First-principles data

Compound, System, Functional, Remark, Distance from O to N (the nearest N) [Å], Distance from O to In (the 2 nearest In) [Å]
w-InN, "oxygen in an interstitial position, +1 charge state with 1 unpaired e⁻", HSE06 hybrid DFT, "from a small supercell, whose images affect the defect strongly", 1.35, 2.17